Calculated properties

When H_i in a-In-W-O (In:W = 5:1) (sample average) is calculated with r2SCAN + transition-state theory (remark: a learned potential made the glass; the activation energy is too high, to judge by measurements on In-Ga-Zn oxides), the log10 of the effective defect diffusivity in cm²/s at 100 °C, Fermi level at the conduction band minimum, including trapping at charge -1 is -18.5, the log10 of the effective defect diffusivity in cm²/s at 200 °C, Fermi level at the conduction band minimum, including trapping at charge -1 is -14.9, the log10 of the effective defect diffusivity in cm²/s at 300 °C, Fermi level at the conduction band minimum, including trapping at charge -1 is -12.5 and the log10 of the effective defect diffusivity in cm²/s at 400 °C, Fermi level at the conduction band minimum, including trapping at charge -1 is -10.9.

When hcp-Ru STGB (10-13)[1-210] with Ag solute (solute swapped for a Ru atom 2.3 Å from the plane of the boundary, one per 0.67 nm² of boundary area) is calculated with r2SCAN (remark: this method missed its lab check), the segregation energy relative to a substitutional site in bulk Ru (negative = favorable segregation) is -0.38 eV.

We ran r2SCAN on an O atom (bonded to 1 In and 2 Ga at 1.86 to 2.09 Å) in amorphous indium gallium oxide with an atomic In:Ga ratio of 1:1 (quenched sample no. 8, free of defects) (remark: such values missed their lab check; a learned potential made the glass) and found that its ¹⁷O NMR quadrupolar coupling parameter C_Q is 5.81 MHz and its asymmetry parameter of the nuclear quadrupole interaction is 0.05.

We ran r2SCAN on the chlorine–beryllium complex (Cl_C–Be_Si) in 4H-silicon carbide (minimum-energy configuration at every charge state) (remark: not checked against measurements) and found that its P_min (q = 0), lowest principal value of the elastic dipole tensor Pij (P > 0 for expansion) is 10.6 eV, its P2 (q = 0), elastic dipole tensor eigenvalue with P1 ≤ P2 ≤ P3 (positive for expansion) is 11.1 eV and its P1 in the 0 charge state (elastic dipole principal values ordered P1 ≥ P2 ≥ P3, positive for dilatation of the crystal) is 13.5 eV.

We ran ωB97X-D3(BJ) on the product complex of the gas-phase ligand exchange CoCl2 + Al(N(CH3)2)3 → Co(N(CH3)2)Cl + Al(N(CH3)2)2Cl (quartet) and found that its scissile Co–Cl bond distance is 4.46 angstrom, its Mayer bond order for the cobalt–chlorine bond that undergoes cleavage in the reaction is 0.00, its scissile Al–N bond distance is 1.94 angstrom, its Mayer bond order for the aluminum–nitrogen bond that undergoes cleavage in the reaction is 0.62, its d(Co–N) for the bond formed by the reaction is 2.00 angstrom and its Mayer bond order (MBO) of the Co–N bond created during the reaction is 0.58.

When an ordered monolayer of the carboxylic acid C12H24O2 (R-COOH → RCOO* + ½ H2, R = undecyl) on bare Rh(111) substrate (1-molecule cell, 4.02 molecules/nm²) is calculated with rev-vdW-DF2, the number of gauche defects in the tails is 0 per cell, the average number of bonds formed with the substrate is 2 per molecule and the mean bonding distance between oxygen in the molecule and rhodium in the surface is 2.08 angstrom.

We ran r2SCAN+rVV10 on the reaction I* + H* → HI(g) (recombinative desorption) at neighbouring atoms of two dimers in one row (Ge-I and Sn-H) on otherwise clean Ge(001)-(2×1) surface (2.56 nm² supercell) and found that its ZPE(separated products) − ZPE(initial state) is -0.05 eV.

When CHCHCCHC* decomposition to CHCCHC* and CH* over the Si-terminated (210) facet of HfSi (lattice parameters ordered b < c < a) is calculated with optB88-vdW//rev-vdW-DF2 (remark: the same calculation in rev-vdW-DF2 missed its lab check), the activation barrier relative to the adsorbed reactant is 1.56 eV.

We ran HSE06 on the zirconium–aluminum complex (Zr_Hf–Al_Hf) in baddeleyite-type hafnia (charge 0, spin 1/2, about C1 symmetry, nucleus: Al with 6 O at 1.85 to 2.12 Å, part of the defect, 2.12 Å from the atom with the most spin) (remark: a lower, rearranged state exists; the isotropic part lacks core polarization) and found that its a_iso(²⁷Al) is -14.4 MHz and its ²⁷Al dipolar hyperfine coupling b (A∥ = a_iso + 2b) is 0.84 MHz.

We ran HSE06 on r2SCAN geometries on an O atom (bonded to 1 In and 2 Ga; 2.64 Å from the defect) at an O vacancy with one H 2.4 Å away (charge -1; as H on metal; the missing O was bonded to 1 In, 1 Ga and 2 Zn; the metals nearest to the vacant site are In at 1.7 Å, In at 1.9 Å, Ga at 2.5 Å, In at 2.5 Å and In at 3.4 Å) in amorphous multicomponent oxide with In, Ga and Zn cations in a mole ratio of 3:2:1 (remark: such values missed their lab check; a learned potential made the glass; it may ionize in a larger cell; metals trap two of the electrons, and in HSE06 such forms are almost never as stable as charge +1) and found that its ¹⁷O NMR quadrupolar coupling parameter C_Q is -6.17 MHz.

We ran r2SCAN-D4//ωB97X-D3(BJ) on the gas-phase dissociative ionization e⁻ + Mn(NH2)(CO)3 → Mn(NH2)(CO)2 + CO⁺ + 2 e⁻ (remark: not checked against measurements; a ground state's spin is unsure) and found that its thermochemical threshold at 0 K is 15.72 eV.

When a bilayer of GaSe-type GaInS2 (S-Ga-In-S from the bottom) on SnS2 midway between AbC AccA and AbC BaaB stacking (stacking listed bottom to top, anions in uppercase, layers strained to a common in-plane lattice constant) is calculated with LDA (remark: not checked against measurements), the energy relative to AbC AccA stacking is 19.25 meV per unit cell, the distance from the top atomic plane of the lower layer to the bottom atomic plane of the upper layer is 3.033 angstrom and the potential step ΔV (upper minus lower vacuum) is -350.1 mV.